Calculated properties

compound & space group & functional & remark & net magnetization [μB/atom] \\
\hline
NdCu2Al & Pnma & r2SCAN meta-GGA & 4f moments left out & 0.00 \\
Hf$_{6}$Fe$_{5}$Cu & Immm, no. 71 & r2SCAN meta-GGA & - & 0.00 \\
columbite-type NiV2O6 & Pbcn & HSE06 hybrid DFT & - & 0.22 \\
alpha-AgGaO$_{2}$ & R-3m, no. 166 & r2SCAN meta-GGA & - & 0.00 \\
V$_{5}$Se$_{8}$ & C2/m, no. 12 & r2SCAN+rVV10 & - & 0.69 \\
LaCo3SiB & P6/mmm & r2SCAN meta-GGA & - & 0.00 \\
fluorite-type PtAl$_{2}$ & Fm-3m, no. 225 & r2SCAN meta-GGA & - & 0.00 \\
Ti$_{3}$Co$_{4}$Cu & R-3m, no. 166 & DFT (PBEsol) & - & 0.00 \\
Na$_{3}$CoF$_{6}$ & P2$_{1}$/c, no. 14 & r2SCAN+rVV10 & - & 0.00 \\
ZrTa$_{2}$C$_{3}$ & P-3m1, no. 164 & revTPSS & - & 0.00 \\
Fe$_{3}$GaSn$_{2}$ & P6/mmm, no. 191 & r2SCAN meta-GGA & - & 0.00 \\
Na$_{2}$CrF$_{4}$ & P2$_{1}$/c, no. 14 & r2SCAN+U & the magnetic order is undecided & 0.57 \\
Cr$_{3}$P & I-4, no. 82 & r2SCAN meta-GGA & - & 0.00 \\
chalcopyrite CuAlS$_{2}$ & - & r2SCAN meta-GGA & - & 0.00 \\
In$_{8}$As$_{7}$P & F-43m, no. 216 & r2SCAN+rVV10 & - & 0.00 \\
FeRh$_{3}$ & P-6m2, no. 187 & r2SCAN meta-GGA & - & 0.00 \\